LAK on r2SCAN geometries predicts that an O atom (bonded to 1 In and 2 Ga; to 2 In and 2 Ga without the defect; 3.40 Å from the defect) at an O vacancy (charge +2; the missing O was bonded to 3 Ga; nearest metals Ga at 2.4 Å, Ga at 2.7 Å, Ga at 2.9 Å, Ga at 3.3 Å and Ga at 3.5 Å) in amorphous 1:4:1 indium-gallium-zinc oxide (remark: such values missed their lab check; a learned potential made the glass) has a quadrupole coupling C_Q of ¹⁷O of 4.29 MHz.

r2SCAN meta-GGA gives an O atom (neighbours Ga at 1.86 Å (which has 4 O), Zn at 2.01 Å (4 O), Zn at 2.06 Å (4 O), Zn at 2.15 Å (4 O); 2.42 Å from the defect) at an O vacancy (charge +2; the missing O was bonded to 2 Ga and 1 Zn; nearest metals Zn at 1.9 Å, Ga at 2.5 Å, Ga at 2.8 Å, Ga at 2.8 Å and Ga at 3.2 Å) in amorphous gallium zinc oxide with an atomic Ga:Zn ratio of 2:1 (remark: such values missed their lab check; a learned potential made the glass) a quadrupole coupling C_Q of ¹⁷O of -2.88 MHz and a field-gradient asymmetry η of 0.48.

LAK on r2SCAN geometries predicts that an O atom (bonded to 2 In and 2 Zn; 3.57 Å from the defect) at interstitial H (charge -1; as a hydroxyl; nearest metals In at 2.6 Å, In at 2.8 Å, In at 2.8 Å, In at 2.8 Å and In at 3.2 Å) in amorphous indium zinc oxide with an atomic In:Zn ratio of 2:1 (remark: such values missed their lab check; a learned potential made the glass; it may ionize in a larger cell; metals trap two of the electrons, and in HSE06 such forms are almost never as stable as charge +1; includes a lasting rearrangement of the glass) has a quadrupole coupling C_Q of ¹⁷O of -2.51 MHz.

LAK on r2SCAN geometries gives an O atom (bonded to 2 In, 1 Ga and 1 Zn; 2.76 Å from the defect) at an O vacancy holding two H (charge 0; as two H on metals; the missing O was bonded to 1 In and 2 Ga; nearest metals Ga at 2.0 Å, In at 2.1 Å, Ga at 2.5 Å, In at 3.0 Å and Ga at 3.4 Å) in amorphous 2:3:1 indium-gallium-zinc oxide (remark: such values missed their lab check; a learned potential made the glass) a quadrupole coupling C_Q of ¹⁷O of 4.48 MHz.

HSE06 on r2SCAN geometries predicts that an O atom (bonded to 2 In and 1 Ga; 3.45 Å from the defect) at an O vacancy with one H 2.9 Å away (charge -1; as H on metal; the missing O was bonded to 4 Ga; the metals nearest to the vacant site are Ga at 1.4 Å, Ga at 1.5 Å, Ga at 2.4 Å, Ga at 3.5 Å and Ga at 3.8 Å) in amorphous indium gallium oxide with an atomic In:Ga ratio of 1:5 (remark: such values missed their lab check; a learned potential made the glass; metals trap two of the electrons, and in HSE06 such forms are almost never as stable as charge +1) has a quadrupole coupling C_Q of ¹⁷O of 5.49 MHz.

LAK on r2SCAN geometries predicts that an O atom (bonded to 1 In and 2 Ga; to 2 In and 1 Ga without the defect; 2.87 Å from the defect) at an O vacancy holding two H (charge +2; as one H on metal and a hydroxyl; the missing O was bonded to 2 In and 2 Zn; nearest metals In at 2.1 Å, In at 2.1 Å, Zn at 2.2 Å, Zn at 2.5 Å and Ga at 3.4 Å) in melt-quenched amorphous InGaZnO<sub>4</sub> (quench rate 3 K/ps) (remark: such values missed their lab check; a learned potential made the glass) has a quadrupole coupling C_Q of ¹⁷O of 4.38 MHz.

r2SCAN meta-GGA predicts that an O atom (bonded to 1 Ga and 2 Zn; 2.70 Å from the defect) at an O vacancy with one H 2.3 Å away (charge -1; as H on metal; the missing O was bonded to 1 Ga and 3 Zn; the metals nearest to the vacant site are Zn at 1.3 Å, Ga at 1.5 Å, Zn at 2.0 Å, Zn at 2.4 Å and Zn at 3.5 Å) in amorphous gallium zinc oxide with an atomic Ga:Zn ratio of 1:5 (remark: such values missed their lab check; a learned potential made the glass; metals trap two of the electrons, and in HSE06 such forms are almost never as stable as charge +1) has a quadrupole coupling C_Q of ¹⁷O of 5.07 MHz and a field-gradient asymmetry η of 0.65.

HSE06 on r2SCAN geometries gives an O atom (bonded to 3 In and 1 Ga; 3.45 Å from the defect) at an O vacancy (charge 0; the missing O was bonded to 3 In and 2 Zn; nearest metals In at 1.5 Å, In at 2.3 Å, In at 2.4 Å, Zn at 2.4 Å and Zn at 2.5 Å) in amorphous 4:1:1 indium-gallium-zinc oxide (remark: such values missed their lab check; a learned potential made the glass) a quadrupole coupling C_Q of ¹⁷O of -1.47 MHz.

HSE06 on r2SCAN geometries gives an O atom (bonded to 1 Ga and 3 Zn; 3.04 Å from the defect) at an O vacancy (charge 0; the missing O was bonded to 1 Ga and 2 Zn; nearest metals Ga at 1.5 Å, Zn at 1.6 Å, Zn at 1.7 Å, Zn at 3.5 Å and Zn at 3.6 Å) in amorphous gallium zinc oxide with an atomic Ga:Zn ratio of 1:1 (remark: such values missed their lab check; a learned potential made the glass) a quadrupole coupling C_Q of ¹⁷O of -2.74 MHz.

LAK on r2SCAN geometries gives an O atom (bonded to 1 Ga and 2 Zn; 3.36 Å from the defect) at interstitial H (charge -1; as a hydroxyl; nearest metals Zn at 2.4 Å, Zn at 2.4 Å, Zn at 2.4 Å, Zn at 2.7 Å and Ga at 2.9 Å) in amorphous gallium zinc oxide with an atomic Ga:Zn ratio of 1:2 (remark: such values missed their lab check; a learned potential made the glass; it may ionize in a larger cell; metals trap two of the electrons, and in HSE06 such forms are almost never as stable as charge +1; includes a lasting rearrangement of the glass) a quadrupole coupling C_Q of ¹⁷O of 4.61 MHz.

r2SCAN meta-GGA gives an O atom (bonded to 2 In and 1 Ga; 3.25 Å from the defect) at an O vacancy holding two H (charge +2; as one H on metal and a hydroxyl; the missing O was bonded to 1 In and 2 Ga; nearest metals Ga at 1.8 Å, Ga at 2.0 Å, In at 2.6 Å, In at 3.3 Å and In at 3.3 Å) in amorphous indium gallium oxide with an atomic In:Ga ratio of 2:1 (remark: such values missed their lab check; a learned potential made the glass; includes a lasting rearrangement of the glass) a quadrupole coupling C_Q of ¹⁷O of 5.12 MHz and a field-gradient asymmetry η of 0.31.

LAK on r2SCAN geometries predicts that an O atom (bonded to 1 In and 2 Ga; 3.01 Å from the defect) at an O vacancy (charge 0; the missing O was bonded to 1 In, 2 Ga and 1 Zn; nearest metals In at 1.6 Å, Ga at 1.6 Å, Ga at 2.7 Å, Zn at 3.1 Å and Ga at 3.2 Å) in amorphous 3:2:1 indium-gallium-zinc oxide (remark: such values missed their lab check; a learned potential made the glass; the structure isn't a minimum in HSE06) has a quadrupole coupling C_Q of ¹⁷O of -3.42 MHz.